DFT results

1. MgSnN2 (R-3m): DFT (PBE) atomic volume 11.5 Å3/atom